DFT results

Heusler InNi<sub>2</sub>Zr | DFT (LDA) (remark: without LO-TO splitting) | ω<sub>max</sub>(Γ) 206 cm^-1
Ta<sub>5</sub>W<sub>4</sub> [P-3m1] | PET-MAD-S 1.6 (machine-learned potential) (remark: without LO-TO splitting) | ω<sub>max</sub>(Γ) 161 cm^-1
C<sub>2</sub>SiZr [P6<sub>3</sub>mc] | DFT (LDA) | formation energy per atom 0.01 eV per atom
Bi<sub>3</sub>BrI<sub>2</sub>Sr<sub>6</sub> [C2/m] | WC | formation energy per atom -1.49 eV per atom
ScGe2 [Cmcm], -1% biaxial strain in the (001) plane | DFT-PBEsol (remark: without LO-TO splitting) | ω<sub>max</sub>(Γ) 284 cm^-1
Na2Ag3Br5 [C2/m] | GW (G0W0 from r2SCAN) | calculated lowest direct band-gap energy E<sub>dir</sub> 3.290 eV
Rb2NaGaI4 [P2/m] | PET-OMat-S (machine-learned potential) | incompressibility 12 GPa
BiAlO3 [P4mm] | G0W0+BSE | index of refraction at 589 nm (excitons included) 2.433
AgF<sub>6</sub>IrRb<sub>2</sub> [Fm-3m] | DFT (r2SCAN) | atomic volume 16.7 Å3/atom
LiMgRbS<sub>2</sub> [I-4m2] | LAK | calculated electronic band gap 4.22 eV
AgCuPS<sub>4</sub> [I-4], -4.5% (001) biaxial strain | hybrid DFT (HSE06) | D(E) averaged from about 0.2 eV below to about 0.2 eV above E<sub>F</sub> 0.695 states/eV per atom | energy relative to the unstrained structure 11.03 meV per atom | mean in-plane stress (negative in compression) -1.491 GPa
Ga<sub>2</sub>In<sub>2</sub>Se<sub>3</sub>Te [Cm], +1% (100) biaxial strain | r2SCAN+D3(BJ) | atomic volume 28.9 Å3/atom
FeMnPd [I4mm] | DFT-PBEsol (remark: not the ground state) | formation energy per atom 0.13 eV per atom
As<sub>2</sub>Ca<sub>2</sub>Zn [Cmc2<sub>1</sub>] | DFT (r2SCAN) | atomic volume 23.7 Å3/atom
Ca<sub>3</sub>GeO<sub>8</sub>Sr<sub>3</sub> [C2/m] | hybrid DFT (HSE06) | calculated electronic band gap 3.55 eV
AlF<sub>6</sub>Rb<sub>2</sub> [P-3m1] | DFT (LDA) | formation energy per atom -3.09 eV per atom
AsIn<sub>6</sub>P<sub>4</sub>Sb [Cm], -1.5% (010) biaxial strain | SevenNet-0 (machine-learned potential) | atomic volume 28.0 Å3/atom
AuGa<sub>5</sub>Te<sub>8</sub> [P-42m] | DFT-PBEsol | atomic volume 29.9 Å3/atom
BaCoSO [P21/m] | rev-vdW-DF2 (remark: doubtful: it includes the strain energy of another functional's geometry) | formation energy per atom -1.64 eV per atom
HfLa<sub>2</sub>MgO<sub>6</sub> [R-3] | r2SCAN-L | atomic volume 13.0 Å3/atom
BiS<sub>4</sub>Tl<sub>3</sub> [I4/mmm] | DFT (r2SCAN) | D<sub>calc</sub> 7.729 g/cm3 | mean distance to the closest neighbouring atom 2.872 Å | unit-cell parameter a 5.804 Å | c-axis lattice parameter 12.12 Å | mean distance between the sulfur site and the 6 closest atoms 2.947 Å
RbAuICl [R3m] | DFT-PBEsol (remark: without LO-TO splitting) | ω<sub>max</sub>(Γ) 322 cm^-1
NaAlZrO4 [I-4] | TM | electron band mass 0.60 m_0
ordered Cd<sub>0.6</sub>Hg<sub>0.4</sub>Se [I-4m2], uniaxial strain ∥ [100]: +2%, transverse dimensions constant | Stillinger-Weber (force field) (remark: without LO-TO splitting) | ω<sub>max</sub>(Γ) 251 cm^-1